compound & case & method & remark & isotropic part of the ¹³⁹La hyperfine tensor [MHz] & anisotropic ¹³⁹La hyperfine coupling constant b (A∥ = a + 2b) [MHz] \\
\hline
A-type La$_{2}$O$_{3}$ & Al-F pair ($\mathrm{Al_{La}}$–$\mathrm{F_{O}}$), charge 0, spin 1/2, on the O site with 6 La at a mean 2.73 Å, about C1 symmetry, nucleus: La with 7 O at 2.33 to 2.74 Å, 3.86 Å from the atom with the most spin & DD-PBE0 on HSE06 geometries & the cell is far too small for this state; the isotropic part lacks core polarization & 22.3 & -0.35 \\